formula & space group & system & theory & remark & result & observed \\
\hline
Al₄O & P3m1 & - & r2SCAN+rVV10 & - & formation energy -0.99 eV per atom & - \\
Ru₂PtAl₄ & I4/mmm & (001) facet & r2SCAN & - & specific surface energy 1.56 J m-2 & - \\
Y₂RuIr₃ & R3̄m & (213̄1) facet & r2SCAN & - & E_vac − EF 3.60 eV & - \\
Na₃ScGe₂Se₆ & P312 & - & HSE06 & - & calculated VBM–CBM gap 2.69 eV & - \\
TiNbMo & I4mm & - & r2SCAN & - & density 7.84 g/cc; energy above the convex hull of competing phases 39 meV/atom; E_coh per atom 5.64 eV per atom; density of states at the Fermi energy 1.35 per eV per atom & - \\
Y₂Co₃Al₉ & Cmcm & (010) facet, no spin & r2SCAN & - & specific surface energy 1.73 J m-2 & - \\
ZnAs2O4 & P21/c & - & r2SCAN+rVV10 & - & hole polaron level above the VBM 1.35 eV; EST(h⁺) 0.39 eV & - \\
Li₂ThPt₃ & P6/mmm & - & r2SCAN & - & density 14.02 g/cc; energy above the convex hull of competing phases 90 meV/atom; E_coh per atom 5.21 eV per atom; density of states at the Fermi energy 0.37 per eV per atom & - \\
InPO4 & P3121 & (01-12) surface & r2SCAN & - & ionization energy 7.72 eV & - \\
K₂BaSiTe₄ & P4̄2₁c & - & r2SCAN+rVV10 & - & formation energy -1.10 eV per atom & - \\
YSb3S4Br4 & Pm & - & r2SCAN & - & volume 28.0 A^3/atom & - \\
Mg₆AgGa₃ & P2₁/m & - & r2SCAN & - & formation energy -0.13 eV per atom & - \\
B₇O₂N₅F₂ & P2₁ & - & HSE06 & - & calculated VBM–CBM gap 6.18 eV & - \\
BeS & Pc & (010) facet & r2SCAN & - & ionization energy 5.50 eV & - \\
LiBeB₅As & P2₁/c & - & r2SCAN+rVV10 & - & shear modulus 126 GPa; Young modulus 293 GPa & - \\
ZnMoO₄ & C2/m & - & HSE06 & - & calculated VBM–CBM gap 4.93 eV & ZnMoO4 (wolframite, P2/c): band gap 3.22 eV \\
BaMoF6 & P-1 & - & r2SCAN & the magnetic order is undecided & maximum on-site magnetic moment 1.07 Bohr magnetons; μ0M 0.20 T; E(lowest non-FM order) − E(FM) 0.0 meV per magnetic atom & - \\
NaZr6C2 & R-3m & - & r2SCAN & - & formation energy -0.43 eV per atom & - \\
Ag₆Re₂O₈TeSe & P2₁ & - & r2SCAN & - & density 6.21 g/cc; energy above the convex hull of competing phases 51 meV/atom; E_coh per atom 4.23 eV per atom & - \\
Li2Ga2SiTe2S4 & I-42d & (110) surface & r2SCAN & - & specific surface energy 0.44 J m-2 & - \\
FeRh & P4/nmm & (111) facet & r2SCAN & - & E_vac − EF 4.63 eV & - \\
Ge₂TeS₃ & I4̄ & - & DD-r2SCANH with spin-orbit coupling & - & calculated VBM–CBM gap 2.25 eV & - \\
MgNi₄O₅ & P6₃/mmc & neutral point defect Vac_{Ni}, Ni-rich & r2SCAN+U & - & formation energy 3.56 eV & - \\
TiPd₃ & P6₃/mmc & - & r2SCAN & - & density 10.32 g/cc; energy above the convex hull of competing phases 14 meV/atom; E_coh per atom 4.89 eV per atom; density of states at the Fermi energy 0.46 per eV per atom & - \\